trigonal TiTa$_{35}$InSi$_{17}$C$_{18}$ [P3m1, no. 156] / r2SCAN / energy of formation -0.56 eV/atom
tetragonal CrNb$_{5}$O$_{6}$ [P4/mmm, no. 123] / r2SCAN / energy of formation -2.14 eV/atom
tetragonal Ti$_{12}$Co$_{14}$Al$_{33}$ [P4/mmm, no. 123] / r2SCAN / energy of formation -0.51 eV/atom
RbSi5P3 [Pmmn] / r2SCAN+rVV10 / energy of formation -0.28 eV/atom
Ba4Sr2C9 [C2/m] / r2SCAN+rVV10 / energy of formation -0.15 eV/atom
tetragonal LiAl$_{2}$VN$_{4}$ [I$\bar{4}$2m, no. 121] / r2SCAN / energy of formation -1.26 eV/atom
monoclinic Hf$_{10}$C$_{6}$As$_{5}$ [P2/m, no. 10] / r2SCAN / energy of formation -0.98 eV/atom
monoclinic scandium oxyorthosilicate [C2/c, no. 15] / HSE06 / energy of formation -3.46 eV/atom
monoclinic cesium lithium tungstate [Cc, no. 9] / r2SCAN / energy of formation -2.42 eV/atom
trigonal Zr$_{2}$Pt$_{2}$N [P$\bar{3}$m1, no. 164] / r2SCAN / energy of formation -1.12 eV/atom
triclinic RbAg$_{2}$VSe$_{3}$S [P1, no. 1] / r2SCAN / energy of formation -0.74 eV/atom
monoclinic Cs$_{2}$Hf$_{7}$O$_{15}$ [C2/m, no. 12] / r2SCAN / energy of formation -3.43 eV/atom